Calculated properties

Task: estimate the HSE06@PBE result for GeN2OSi [#8].
Answer: computed widest gap near the Fermi level 5.144 eV and computed gap between filled and empty levels 5.144 eV

Q: What does LDA give for neutral Al on the Ga site (AlGa) in Al2GaO6Sc [#146] (40 atoms/cell)?
A: The computed widest gap near the Fermi level is 4.515 eV and the computed gap between filled and empty levels is 4.515 eV.

Task: estimate the HSE06 result for Hg on the In site (HgIn) in Al2As3In2P [#42] (Hg doping level: 10%).
Answer: computed widest gap near the Fermi level 1.234 eV, computed gap between filled and empty levels 0.022 eV, net spin moment of the cell 1 μB and largest spin moment on one atom 0.106 μB

Task: estimate the HSE06@PBE result for HfZrO4 [P21].
Answer: computed widest gap near the Fermi level 5.619 eV and computed gap between filled and empty levels 5.619 eV

Q: What does PBEsol give for a neutral vacancy on the Ga sublattice (VGa) (site 1 of 2) in Al3Ga2InN6 [#1] (24 atoms/cell) (remark: doubtful: the cell isn't fully relaxed)?
A: The computed widest gap near the Fermi level is 0.991 eV and the computed gap between filled and empty levels is 0.000 eV.

Task: estimate the PBE result for the neutral O interstitial (O(i)) in AlN4Sc3 [#221] (32 atoms/cell) (remark: doubtful: the moment doesn't fit the electron count, so bands are partly filled on this k-mesh).
Answer: computed widest gap near the Fermi level 0.413 eV and computed gap between filled and empty levels 0.000 eV

Task: estimate the HSE06 result for Al4P3As [Cm].
Answer: computed widest gap near the Fermi level 2.189 eV and computed gap between filled and empty levels 2.189 eV

Task: estimate the HSE06 result for GeSi4 [#8].
Answer: computed widest gap near the Fermi level 1.167 eV and computed gap between filled and empty levels 1.167 eV
Measurements on Si0.8Ge0.2 (alloy, amorphous) find an optical gap of 1.62 eV (film, hydrogenated (a-Si1-xGex:H), glow discharge).